When MnBi₂Te₄ in R3̄m, No. 166 is calculated with DFT-HSE06, the net moment is 0.71 μB/atom.
When Pb2RuFeO6 in Fm-3m is calculated with DFT-PBE (remark: not the ground state; doubtful), the net moment is 0.67 μB/atom.
We ran HSEsol on a 2D sheet of ordered CrBr₁.₅Cl₁.₅ and found that its net moment is 0.75 μB/atom.
When a L10 iron platinum(110) slab (slab thickness = 7.6 Å) is calculated with DFT-PBEsol, the net moment is 1.71 μB/atom.
We ran DFT-PBEsol on a gadolinium nitride(001) slab in Fm3̄m, No. 225 (slab thickness = 4.9 Å) and found that its net moment is 3.50 μB/atom.
When a 2D sheet of vanadium diselenide in P3̄m1, No. 164 (4 monolayers) is calculated with PBE+D3(BJ) (remark: not the ground state), the net moment is 0.15 μB/atom.
We ran DFT-PBE on a film with its surfaces parallel to the (101) planes of NiFe (thickness ≈ 8 Å, Ru substituted for the outermost Fe) and found that its net moment is 1.12 μB/atom.
When a NbMn(010) slab in Cmmm, No. 65 (slab thickness = 13.4 Å) is calculated with DFT (LDA), the net moment is 0.09 μB/atom.
We ran DFT-PBE on a thortveitite-type manganese pyrovanadate(110) slab (slab thickness = 5.1 Å) and found that its net moment is 0.91 μB/atom.
When VSnSe₄ in P2/m, No. 10 is calculated with DFT (LDA), the net moment is 0.12 μB/atom.
We ran DFT-PBEsol on the (11-20) surface of CoAg in P-6m2 (8.0 Å film) and found that its net moment is 0.83 μB/atom.
When a film with its surfaces parallel to the (100) planes of MnFeGe₄ (thickness ≈ 9 Å, Si substituted for the outermost Ge) is calculated with DFT-PBE, the net moment is 0.51 μB/atom.
When TiVO₄ in I4̄m2, No. 119 is calculated with DFT (LDA), the net moment is 0.16 μB/atom.
When the (110) surface of Fe2PtNi in Pmmm (8.5 Å film) is calculated with DFT-PBEsol, the net moment is 1.68 μB/atom.
We ran DFT-PBEsol on a HfVO₄(001) slab in P2₁, No. 4 (slab thickness = 14.9 Å) and found that its net moment is 0.17 μB/atom.
When a NiCr₂Te₄(001) slab in C2/m, No. 12 (slab thickness = 11.9 Å) is calculated with DFT-r2SCAN, the net moment is 1.04 μB/atom.
When a film with its surfaces parallel to the (101̄0) planes of titanium (thickness ≈ 14 Å, Nb substituted for the outermost Ti) is calculated with DFT-PBEsol, the net moment is 0.00 μB/atom.
We ran vdW-DF-cx on a Fe₅CoNi₂(010) slab in Cmm2, No. 35 (slab thickness = 9.6 Å) and found that its net moment is 1.96 μB/atom.
When the (010) surface of Ni2AuAg in C2/m (5.5 Å film) is calculated with DFT-PBE, the net moment is 0.30 μB/atom.
We ran WC on a MnZn(110) slab in Pm3̄m, No. 221 (slab thickness = 4.2 Å) and found that its net moment is 1.65 μB/atom.
We ran DFT (LDA) on Fe₃Ni₅ in P2/m, No. 10 and found that its net moment is 1.25 μB/atom.
We ran DFT-r2SCAN on nickel(III) oxide in R3̄c, No. 167 and found that its net moment is 0.40 μB/atom.
We ran DFT-HSE06 on magnesioferrite (magnesium ferrite) (remark: not the ground state) and found that its net moment is 1.43 μB/atom. In experiments on it, the saturation moment per atom is 0.157 μB (spinel, 0 K).
We ran DFT (LDA) on NbMnGe in P6̄2m, No. 189 and found that its net moment is 0.19 μB/atom.
We ran rSCAN on CrMoB4 in Immm and found that its net moment is 0.34 μB/atom.
When a 2D sheet of CdMnBr₂Cl₂ is calculated with DFT-PBEsol, the net moment is 0.83 μB/atom.
We ran DFT-HSE06 on tetragonal perovskite SRO in I4/mcm, No. 140 and found that its net moment is 0.40 μB/atom. When SrRuO3 (orthorhombic perovskite, Pnma) is measured, the saturation moment per atom is 0.28 μB.
When the (11-20) surface of IrCo in R-3m (8.0 Å film) is calculated with WC (remark: not the ground state), the net moment is 0.91 μB/atom.
We ran DFT (LDA) on a 2D sheet of InFe₃O₄Cl₄ (remark: not the ground state) and found that its net moment is 1.09 μB/atom.
We ran DFT-PBEsol on GdGaO3 in C2/m and found that its net moment is 1.40 μB/atom.
We ran DFT-PBEsol on LaEuVPO₈ in I4̄m2, No. 119 and found that its net moment is 0.50 μB/atom.
When a FePtNi₂(112̄0) slab in P6̄m2, No. 187 (slab thickness = 3.9 Å) is calculated with DFT-PBE, the net moment is 1.21 μB/atom.